Calculated properties

Task: estimate the r2SCAN+rVV10 result for the (211) facet of dihafnium silicide (No. 140).
Answer: WF 4.24 eV

Task: estimate the r2SCAN meta-GGA result for the (101) facet of Ti3Nb2Mo (No. 11).
Answer: WF 3.43 eV

Task: estimate the r2SCAN meta-GGA result for the (0001) facet of RhPd2Be3 (No. 164).
Answer: WF 4.46 eV

Q: What does r2SCAN+rVV10 give for the (10-13) facet of SrGaGe (No. 194)?
A: The WF is 3.47 eV.